Simulation summary

monoclinic ZrO2 (P21/c, No. 14), complex of carbon at the oxygen position and aluminum at the zirconium position (C_O–Al_Zr), charge +2, spin 1/2, on the O site with 3 Zr at a mean 2.09 Å, about C1 symmetry, nucleus: Zr with 6 O at 2.02 to 2.29 Å and 1 C at 2.63 Å, 2.63 Å from the atom with the most spin
functional: HSE06
net f spin on the atom (in its PAW sphere): 0.001 electrons